Calculations on tetragonal Ni1 Ru1 Y2 (P4/mmm, No. 123) with r2SCAN meta-GGA (remark: doubtful) yield a near-Fermi-level density of states (DOS, window half-width ≈ 0.2 eV) of 0.443 states/eV per atom and a mean Fermi velocity ⟨vF⟩ of 4.500 10⁵ m/s.
With DFT (PBEsol), we obtain for the V_Zn× defect (next to 1 S and 3 Se) in monoclinic S1 Se2 Te2 Zn5 (Cm, No. 8) (30-atom cell, from the pure elements) a formation enthalpy of 2.80 eV.
With r2SCAN+rVV10, we obtain for Cr2PdTe6 (P-31m) a net magnetization of 0.59 μB/atom.
Calculations on the Pd_Ru defect in trigonal Co1 Ru2 (P3̄m1, No. 164) (1 in 18) with r2SCAN+rVV10 (remark: doubtful) yield a net magnetic moment of the simulation cell (spin only) of 20.68 μB.
With r2SCAN meta-GGA, we obtain for a neutral Fe-on-Ga antisite in Fe3Ga (Pm-3n) (32-atom cell) a mean outward displacement of first-shell atoms from the defect site of -0.024 angstrom and a greatest distance moved by any host atom of 0.025 angstrom.
With r2SCAN meta-GGA, we obtain for the (100) surface of CaMgAg5 (I-4m2) (7.1 Å film) an average nearest-neighbor distance ⟨dNN⟩ of 2.788 angstrom, an extent of the slab's atomic coordinates along the surface normal of 6.119 angstrom and a shortest interatomic distance of 2.696 angstrom.
With DFT (PBEsol), we obtain for monoclinic Au1 Sb1 Te1 (C2/m, No. 12) a unit cell dimension a of 7.524 angstrom, a b-axis lattice constant of 4.226 angstrom, a unit-cell parameter c of 9.819 angstrom, a calculated density of 9.497 g cm⁻³, an average nearest-neighbor distance ⟨dNN⟩ of 2.759 angstrom and an average bond length from Au to its 7 closest atoms of 2.899 angstrom.
With r2SCAN meta-GGA, we obtain for HfTa3V8 (P3m1) a unit cell dimension a of 5.092 angstrom and a unit-cell parameter c of 8.114 angstrom.